formula; system; method; remark; ground-state QTAIM charge of Ge [e]; Bader atomic charge q(Ge) in the core-hole final state, hole charge counted [e]
adsorbate-free Ge(100) with buckled Ge-Ge dimers in a p(2×2) arrangement; "surface Ge atom (bonded to 3 Ge, and to N of the adsorbate; 0.6 Å below the adsorbate-free surface's top heavy atom) beside the adsorbed product of the step Ta(NMe2)5 → Ta(NMe2)4* + NMe2*, coverage 0.78 × 10¹⁴ cm⁻²"; r²SCAN on r²SCAN+rVV10 geometries; the product may have lower forms; 0.17; -0.03